Task: estimate the r2SCAN meta-GGA result for beryllium in an interstitial position in WC-type niobium nitride (P-6m2, no. 187).
Answer: E_b of one added Be atom -2.28 eV, ΔV on adding one Be atom 6.2 Å^3 and net cell magnetic moment change ΔM for one added Be atom 0.00 μ_B

Task: estimate the r2SCAN meta-GGA result for beryllium in an interstitial position in Y3AlN (yttrium aluminum nitride) (Pm-3m, no. 221).
Answer: E_b of one added Be atom -2.19 eV, ΔV on adding one Be atom 11.1 Å^3 and net cell magnetic moment change ΔM for one added Be atom 0.00 μ_B

Task: estimate the r2SCAN meta-GGA result for interstitial Be in Co7NiSi16 (Fm-3m).
Answer: E_b of one added Be atom -0.84 eV, ΔV on adding one Be atom 3.3 Å^3 and net cell magnetic moment change ΔM for one added Be atom 0.00 μ_B

Task: estimate the r2SCAN meta-GGA result for beryllium in an interstitial position in Fe7Ni3 intermetallic (C2/m, no. 12).
Answer: E_b of one added Be atom -1.46 eV, ΔV on adding one Be atom 10.9 Å^3 and net cell magnetic moment change ΔM for one added Be atom -1.09 μ_B

Task: estimate the r2SCAN meta-GGA result for beryllium in an interstitial position in Sc5Ni4Si6 (scandium nickel silicide) (Immm, no. 71).
Answer: E_b of one added Be atom -1.41 eV, ΔV on adding one Be atom 7.3 Å^3 and net cell magnetic moment change ΔM for one added Be atom 0.00 μ_B

Task: estimate the r2SCAN meta-GGA result for beryllium in an interstitial position in Ga2MoO6 (gallium molybdenum oxide) (P4_2/mnm, no. 136).
Answer: E_b of one added Be atom 4.06 eV, ΔV on adding one Be atom 12.8 Å^3 and net cell magnetic moment change ΔM for one added Be atom 2 μ_B

Task: estimate the r2SCAN meta-GGA result for beryllium in an interstitial position in Ta3Al2N (tantalum aluminum nitride) (P4_132, no. 213) (remark: with one N atom pushed out of its site, with the framework broken).
Answer: E_b of one added Be atom -3.06 eV

Q: What does r2SCAN meta-GGA give for beryllium in an interstitial position in ordered Sc0.25Al0.75N (Cm, no. 8)?
A: The E_b of one added Be atom is -3.41 eV, the ΔV on adding one Be atom is 6.6 Å^3 and the net cell magnetic moment change ΔM for one added Be atom is 0.00 μ_B.

Task: estimate the r2SCAN meta-GGA result for beryllium in an interstitial position in FeNi7 intermetallic (Fm-3m, no. 225).
Answer: E_b of one added Be atom -1.82 eV, ΔV on adding one Be atom 10.2 Å^3 and net cell magnetic moment change ΔM for one added Be atom -0.95 μ_B

Q: What does r2SCAN meta-GGA give for interstitial Be in HfTi3N2 (Amm2)?
A: The E_b of one added Be atom is -1.87 eV, the ΔV on adding one Be atom is 6.2 Å^3 and the net cell magnetic moment change ΔM for one added Be atom is 0.00 μ_B.

Q: What does r2SCAN meta-GGA give for beryllium in an interstitial position in Zr2AlN (zirconium aluminum nitride) (P6_3/mmc, no. 194)?
A: The E_b of one added Be atom is 0.33 eV, the ΔV on adding one Be atom is 1.7 Å^3 and the net cell magnetic moment change ΔM for one added Be atom is 0.00 μ_B.

Q: What does r2SCAN meta-GGA give for beryllium in an interstitial position in GeMn5Si2 (Amm2, no. 38)?
A: The E_b of one added Be atom is -0.70 eV, the ΔV on adding one Be atom is 2.7 Å^3 and the net cell magnetic moment change ΔM for one added Be atom is -2.01 μ_B.

Q: What does r2SCAN meta-GGA give for beryllium in an interstitial position in Sc3RhO (scandium rhodium oxide) (Cmcm, no. 63)?
A: The E_b of one added Be atom is -1.00 eV, the ΔV on adding one Be atom is 11.4 Å^3 and the net cell magnetic moment change ΔM for one added Be atom is 0.00 μ_B.

Q: What does r2SCAN meta-GGA give for beryllium in an interstitial position in Ta2Al4C5 (tantalum aluminum carbide) (R-3m, no. 166)?
A: The E_b of one added Be atom is 0.29 eV, the ΔV on adding one Be atom is 3.8 Å^3 and the net cell magnetic moment change ΔM for one added Be atom is 0.00 μ_B.

Q: What does r2SCAN meta-GGA give for beryllium in an interstitial position in Ruddlesden–Popper O10Sr4Ti3 (remark: may include the filling of a band)?
A: The E_b of one added Be atom is -0.97 eV.

Task: estimate the r2SCAN meta-GGA result for beryllium in an interstitial position in Hf7O16Si (P1, no. 1) (remark: with the framework broken).
Answer: E_b of one added Be atom -1.64 eV